Simulation summary

At the r2SCAN+rVV10 on rev-vdW-DF2 geometries level, an ordered monolayer of the alcohol C4H10O (R-OH → RO* + ½ H2, R = butyl) on bare Cu(100) surface (molecular coverage 4.51 nm⁻², 2 per periodic cell) (remark: this kind of calculation missed its lab check; such changes were mostly too negative) shows an overlayer-induced change in work function ΔW of -1.17 eV.

At the HSE06 on r2SCAN geometries level, a Zn atom (bonded to 4 O at 1.95 to 2.07 Å) in amorphous phase of In-Ga-Zn-O with 1:1:4 cation stoichiometry (defect-free quenched configuration #5) (remark: such values missed their lab check; a learned potential made the glass; the sign means little, as η is near 1) shows a QCC C_Q for Zn-67 of -16.1 MHz.

At the r2SCAN-D4/SMD//B3LYP-D4 with no outer waters level, the aqueous conversion of [VO2(C2H4O2)2(H2O)2]⁺ (distorted octahedral, singlet, ligand bound by 2 carboxyl O, protonated at carboxyl O ×2) to [VO2(C2H4O2)2(H2O)]⁺ (trigonal bipyramidal, singlet, ligand bound by 2 carboxyl O, protonated at carboxyl O ×2) (balanced by liquid water; ligand, in any protonation state: acetate) (remark: not checked against measurements) shows a standard-state Gibbs free energy change (25 °C) of 9.0 kJ/mol.

At the r²SCAN level, the Ge(Ga)–Mg(Ga) complex in wurtzite GaN (charge 0, C1 symmetry, atom: the defect's Mg, with 4 N as neighbours) shows an Einstein frequency along the stiffest axis (all other atoms fixed) of 411 cm^-1, an Einstein wavenumber along the intermediate principal axis (all other atoms fixed) of 396 cm^-1 and a lowest principal Einstein frequency of the atom with the rest of the lattice held fixed of 378 cm^-1.

At the r2SCAN+rVV10 level, a free-standing (0001) film of 6 cation layers cut from wurtzite (P63mc) ZnO (2×2 cell, with 2 × (OH⁻ added on the positive face and H⁺ added on the negative face) per 36 Å² cell) (remark: not checked against measurements) shows a mean cation–O bond length for 3-coordinate O on the negatively polarized surface of 1.89 Å, a mean Bader charge q_B of oxygen with 3 cation neighbours at the negatively polarised face of -1.25 e, a mean length of the bonds from OH to its 3 coordinating metal ions at the negative polar termination of 2.05 Å and an average Bader charge of OH coordinated to 3 cations on the negatively polarized surface of -0.65 e.

At the PBEsol on HSE06 geometries level, the C(Al)–F(O) complex in alpha-Al2O3 in R-3c (charge +1, spin 1/2, about C1 symmetry, nucleus: Al with 6 O at 1.77 to 2.15 Å, 3.12 Å from the atom with the most spin) shows a ²⁷Al quadrupolar coupling constant of 7.31 MHz and an integrated spin magnetization in the atom's Voronoi volume of 0.009 electrons.

According to r2SCAN + Landauer transport, Cu at the Σ9 (114)[1-10] symmetric tilt grain boundary in bcc W (substituting for W, 4.69 solute atoms per nm²) (remark: this method missed its lab check on pure metals' clean boundaries; the functionals differ widely on the added resistance; may not be converged) has an impurity-induced excess boundary resistance (resistance × area) of 0.41 fΩ m², an areal resistance of 1.73 fΩ m², a ⟨R⟩, average electron reflection probability of 60.1 % and a Landauer G/A of 0.3468 ×10¹⁵ S/m².

According to r2SCAN+rVV10, a single Ta adatom on monolayer 1T-SnS2 (including any reaction with the surface) (remark: this method missed its lab check; it reacts with the surface, and a lower structure may well be missing; the program warned about an electronic state) has an adsorption energy relative to the isolated gas-phase atom (positive = exothermic) of 7.05 eV.

According to DD-PBE0 on HSE06 geometries, the F(O)–F(O) complex in alpha-quartz GeO2 (charge -1, spin 1/2, about C1 symmetry, nucleus: O with 2 Ge at 1.72 to 1.82 Å, 4.06 Å from the atom with the most spin) (remark: this charge is never the stable one) has a ¹⁷O A_iso of -50.5 MHz, a ¹⁷O anisotropic hfi parameter (A∥ − a)/2 of -12.1 MHz, a ¹⁷O quadrupole coupling constant of -6.58 MHz and an integrated spin magnetization in the atom's Voronoi volume of 0.071 electrons.

According to r2SCAN+rVV10, the band of the Si-O stretch of OH bonded to Si (mixed with the motion of the slab's own bonds; bend of OH bonded to Si; the higher in wavenumber of 2 such; 2 modes per cell) at the reacting site after the step O-H* + SiMe2(NMe2)2 → O-SiMe2(NMe2)* + HNMe2 on SiO2(101) (α-cristobalite, 4.9 single silanols/nm²) (1.6 nm² per periodic cell) (remark: the product may have lower forms) has an average length of the stretching bonds of 1.618 Å, a longitudinal interatomic force constant (Cartesian IFC) of the bond of 26.9 eV/Å² and a weight of the assigned motion in the band of 65 %.

At the r2SCAN-D4/SMD//B3LYP-D4 with no outer waters level, the aqueous conversion of [Ni(NH3)2(H2O)4]³⁺ (octahedral, doublet) to [Ni(NH3)2(H2O)4]³⁺ (octahedral, quartet) (remark: not checked against measurements) shows a standard-state Gibbs free energy change (25 °C) of 89.1 kJ/mol.

According to HSE06, an O vacancy near the HfO2-on-Ge(001) interface after H addition to the defect (a-HfO2, 0.4 Å from interface 1 = upper Ge(001) surface in contact with HfO2) (remark: one site in one model; this method missed its lab check) has an isotropic Ge-73 hyperfine coupling constant of the atom with the largest spin density, charge state 0 of -204.4 MHz.

According to RPBE on r2SCAN+rVV10 geometries, the short-circuited Mo(110)/Pca2_1-Hf0.5Zr0.5O2(001)/Mo(110) heterostructure (8 cation planes thick, ordered alloy, bcc Mo strained to fit the film, abrupt single-domain model, polarization counted from cubic fluorite, with Mo in place of all the outermost cations and 1 O added for each outermost cation at its top interface) (remark: not checked against measurements; sensitive to spin; such voltages were far off in lab checks, mostly with the wrong sign) has an internal bias voltage at zero displacement field (top minus bottom electron barrier height) of 0.98 V.

At the LDA level, the 8-formula-unit SrZrO3 perovskite supercell with 1 Ga substituted for Zr and 1 F for O (lowest-energy config. found, stress = 0, SG P1, pseudocubic a ≤ b ≤ c) (remark: the same calculation in PBEsol on the r2SCAN+rVV10 structure missed its lab check) shows an ε_∞ along a of 4.55, a high-frequency dielectric constant along b of 4.56 and a c-axis electronic dielectric constant of 4.46.

According to r2SCAN+rVV10, (0001)-oriented wurtzite Al0.67Sc0.33N between shorted (110)-oriented molybdenum electrodes (8 cation planes thick, ordered alloy with zigzag chains of the rarer cation, at +2% biaxial strain, bcc Mo strained to fit the film, abrupt single-domain model, at the interface that the polarization points away from) (remark: not checked against measurements; the electrode is strained by up to 5.7%) has a N_contacts/A for Sc(film)–Mo(electrode) of 13.9 per nm², a minimum Sc(film)–Mo(electrode) interatomic distance d_min of 2.69 Å and an average contact length d_avg from scandium in the film to molybdenum in the electrode of 3.22 Å.

At the PBEsol on r2SCAN geometries level, Rh diffusion by exchange with a vacancy in hexagonal NbSi2 in P6222 (replacing niobium, with a niobium-site vacancy as its partner) (remark: not checked against measurements) shows an impurity–vacancy binding energy (positive if attractive) of 0.31 eV.

At the HSE06 level, S on O's site next to S on O's site in monoclinic HfO2 in P21/c (in its lowest form at each charge) (remark: not checked against measurements) shows a (0/+2) transition level above the valence band of 2.48 eV, a pressure dependence of the (+2/0) level above E_V, d(E_T − E_V)/dP of -5 meV/GPa and a linear pressure coefficient of E_CBM − ε(+2/0) of 5 meV/GPa.

At the binary-encounter-Bethe (BEB) theory on Hartree-Fock orbitals with an ωB97M-V threshold level, gaseous InF(NH2)2 (name: diamidofluoroindium) (remark: this method missed its lab check) shows a maximum of the total ionization cross section σ_ion(E) for electron collisions of 9.54 Å².

According to r²SCAN, cubic ZnS in F-43m (under [100] uniaxial tensile stress) (remark: past the first instability in r2SCAN) has a dilatation at 32.5% applied strain in tension of 13.6 %, a dilatation at 35% applied strain in tension of 15.2 %, a dilatation at 37.5% applied strain in tension of 17.0 %, a dilatation at 40% applied strain in tension of 18.8 %, a dilatation at 42.5% applied strain in tension of 20.5 % and a dilatation at 45% applied strain in tension of 22.4 %.

According to r2SCAN on r2SCAN+rVV10 geometries, intact adsorbed SiMe3Cl on pristine hexagonal La2O3(0001) (areal coverage of 0.83 per square nanometer) (remark: at best metastable, as a reacted form is lower) has an adsorbate-induced vacuum level shift relative to the adsorbate-free surface of -0.38 eV.

According to r2SCAN+rVV10, the etch step *Ta + *OH + HF(g) + HF(g) → *Ta-F + HF(g) + H2O(g) (HF turning OH into H2O, with a second HF as the proton's relay) on amorphous Ta2O5 with a surface OH concentration of 4.7 × 10¹⁴ cm⁻² (at a site with one Ta that starts bonded to O at 1.88, O at 1.89, O at 1.90, O at 1.91 and O at 2.05 Å, 1.27 nm² cell) (remark: one patch of a glass that a learned potential made; the surface is metastable, as it has a lower form) has a highest occupied level of the slab relative to the vacuum level before reaction of -6.64 eV, an E_LUMO (slab, before reaction, vs. vacuum) of -2.91 eV and a Δμ_⊥ per cell (initial surface → TS, outward positive) of -0.09 e Å.

According to optB88-vdW//rev-vdW-DF2, adsorbed SiBrCH3 on Mo(110) (remark: the same calculation in rev-vdW-DF2 missed its lab check; some starts fell apart, so it may be short-lived) has a ΔE_form (ref. CH4(g), SiH4(g), HBr(g), H2(g)) of -1.85 eV.

At the r2SCAN on HSE06 geometries level, F on O's site next to Y on Zr's site in HfZrO4 in Pc (polar orthorhombic phase, Hf and Zr in alternate (001) planes, charge -1, spin 1/2, on the O site with 1 Hf and 2 Zr at a mean 2.11 Å, about C1 symmetry, nucleus: Y with 7 O at 2.14 to 3.05 Å and 1 F at 2.34 Å, part of the defect, 4.01 Å from the atom with the most spin) (remark: hardly checked against measurements for such a metal; this charge is never the stable one; the isotropic part lacks core polarization) shows an A_iso(⁸⁹Y) of 0.12 MHz and an axial component b of the ⁸⁹Y hyperfine tensor (where A∥ = a + 2b) of -0.04 MHz.

At the r²SCAN level, an O atom (bonded to 1 In and 2 Zn; 3.35 Å from the defect) at an O vacancy (charge 0; the missing O was bonded to 3 In; nearest metals In at 1.9 Å, In at 2.0 Å, In at 2.6 Å, Ga at 2.7 Å and Ga at 3.2 Å) in amorphous In-Ga-Zn oxide (In:Ga:Zn = 2:1:3) (remark: not checked against measurements; a learned potential made the glass; with the core hole its sign may differ) shows an O 1s binding energy shift in the initial-state approximation, relative to the O mean in the pristine film of -0.36 eV and an initial-state oxygen 1s core-electron binding energy minus that of the same atom without the defect of -0.03 eV.

At the HSE06 on r2SCAN geometries level, an O atom (bonded to 4 In at 2.12 to 2.26 Å) in amorphous InGaO_x (In/Ga = 1/1) (defect-free quenched configuration #5) (remark: such values missed their lab check; a learned potential made the glass; the sign means little, as η is near 1) shows a ¹⁷O quadrupole coupling constant (C_Q) of 2.79 MHz.

At the ωB97X-D3(BJ) level, the TS for the homogeneous vapor-phase exchange of ligands that converts NbI5 and BCl3 into NbClI4 and BCl2I (singlet PES, step 2/2) shows a Nb–I distance (bond broken in the reaction) of 2.99 Å, a Mayer bond order of the Nb–I bond broken in the reaction of 0.55, a B–Cl distance (bond broken in the reaction) of 2.47 Å, a Mayer bond order of the B–Cl bond broken in the reaction of 0.29, a niobium–chlorine distance for the bond that the reaction forms of 2.40 Å and a MBO(Nb–Cl) for the bond formed during the reaction of 0.89.

At the rev-vdW-DF2 level, a 5-atom Bi cluster on bare MgO(100) (unreacted with the surface) (remark: the same calculation in r2SCAN+rVV10 missed its lab check; the flat form isn't level) shows an energy of the non-flat (heaped or upright) geometry referenced to the flat-lying geometry of -0.65 eV.

At the r²SCAN level, an H atom in an interstitial position near the boundary between monoclinic ZrO2(001) and amorphous SiO2 (distance to interface 2 = 6.8 Å, in a-SiO2, CN(O) = 1 at q = +1, CN(Si) = 1 at q = -1) (remark: one site in one model; its depth differs with its charge; the same calculation in HSE06 missed its lab check) shows a +1/-1 transition energy with respect to the valence-band top of monoclinic ZrO2 of 3.51 eV.

According to TASK, O_i near the Al2O3/Al0.25Ga0.75N(0001) interface (5.9 Å into the Al0.25Ga0.75N from interface 1, the Ga face, (0001), of Al0.25Ga0.75N against Al2O3, bonded to 1 Al + 3 Ga at charge +2, bonded to 1 Al + 2 Ga at charge -2) (remark: one site in one model; its depth differs with its charge; the same calculation in HSE06 missed its lab check) has a (0/-2) charge transition level above the VBM of Al0.25Ga0.75N of 2.48 eV.

At the r2SCAN with a full core hole level, an O atom (neighbours Ga at 1.83 Å (which has 4 O), Zn at 1.88 Å (4 O), Zn at 1.92 Å (4 O); 3.75 Å from the defect) at an O vacancy (charge +2; the missing O was bonded to 1 Ga and 2 Zn; nearest metals Zn at 2.4 Å, Ga at 2.4 Å, Zn at 3.0 Å, Zn at 3.2 Å and Zn at 3.5 Å) in amorphous GaZnO_x (Ga/Zn = 1/2) (spectral broadening 1 eV, measured ZnO peak used as the energy calibration standard) (remark: not checked against measurements; a learned potential made the glass) shows a maximum cross-section σ_max of the 1st of 3 O K-edge absorption peaks of 1.16 Mb, an O K-edge XAS intensity at the top of peak 2 of 3 (as a cross section) of 0.71 Mb and a photoabsorption cross-section σ at the 3rd of 3 O K-edge peaks of 0.43 Mb.

According to r²SCAN, an extra Mo atom in amorphous MgSiO3 (charge 0, mean over cells' lowest sites) (remark: a learned potential made the glass) has an electrons lost by Mo according to Bader charge analysis of 0.56 e and a net spin magnetization of 4 Bohr magnetons.

At the HSE06 ΔSCF on r2SCAN geometries level, an O atom (of a hydroxyl; neighbours Zn at 1.92 Å (which has 4 O), Zn at 2.13 Å (4 O); H at 0.967 Å; 0.97 Å from the defect) at interstitial H (charge -1; as a hydroxyl; nearest metals Zn at 2.5 Å, Zn at 2.6 Å, Zn at 2.7 Å, Zn at 2.7 Å and In at 2.9 Å) in amorphous InZnO_x (In/Zn = 1/3) (remark: a learned potential made the glass; it may ionize in a larger cell; metals trap two of the electrons, and in HSE06 such forms are almost never as stable as charge +1; includes a lasting rearrangement of the glass; without the cell's charged background, about 0.2 eV higher per unit of positive charge) shows an oxygen 1s core-level binding energy minus its mean value in the film without defects of 0.55 eV.